Computed values

Crystal, Space group, Theory, Spin splitting ΔE_VB [meV], α (VB spin splitting) [eV Å], Spin-splitting energy ΔE (CB) [meV], Spin-splitting parameter α of the conduction band [eV Å]
monoclinic NbIrSr2O6, C2/m, r²SCAN + spin-orbit coupling, 0.00, 0.00, 0.00, 0.00
orthorhombic Fr2P2S6, Immm, r²SCAN + spin-orbit coupling, 0.00, 0.00, 0.00, 0.00
orthorhombic lanthanum rhodium oxide (LaRhO3), Cmcm, r²SCAN + spin-orbit coupling, 0.00, 0.00, 0.00, 0.00
C10H10N4O6Zn, P21/c, r²SCAN + spin-orbit coupling, 0.00, 0.00, 0.00, 0.00
monoclinic C4H16In2N2Sb2Se7, C2/c, r²SCAN + spin-orbit coupling, 0.00, 0.00, 0.00, 0.00
tetragonal NH4CsBr2, I4_1/amd, r²SCAN + spin-orbit coupling, 0.00, 0.00, 0.00, 0.00
monoclinic Sr5Li2Cl12, C2/m, r²SCAN + spin-orbit coupling, 0.00, 0.00, 0.00, 0.00
monoclinic C7H5Cl3O, P2_1/c, r²SCAN + spin-orbit coupling, 0.00, 0.00, 0.00, 0.00
cubic TlNaRb2F6, Fm-3m, r²SCAN + spin-orbit coupling, 0.00, 0.00, 0.00, 0.00
monoclinic Pt3Ra2O8, C2/m, r²SCAN + spin-orbit coupling, 0.00, 0.00, 0.00, 0.00
orthorhombic Ba4PCl5, Immm, r²SCAN + spin-orbit coupling, 0.00, 0.00, 0.00, 0.00
tetragonal Sr3Si4, P4_2/mnm, r²SCAN + spin-orbit coupling, 0.00, 0.00, 0.00, 0.00